Simulation summary

NbMo<sub>6</sub> (Fmmm, no. 69) by r²SCAN → density 9.958 g/cm³, mean distance to the nearest neighbour 2.721 Å, lattice constant a 3.168 Å, lattice constant b 4.481 Å, lattice constant c 31.41 Å, mean distance from the Nb site to its 8 nearest neighbours 2.777 Å
Y2O2Te (I4/mmm) by PBEsol → density 6.022 g/cm³, mean distance to the nearest neighbour 2.458 Å, lattice constant a 3.888 Å, lattice constant c 12.31 Å, mean distance from the Y site to its 4 nearest neighbours 2.223 Å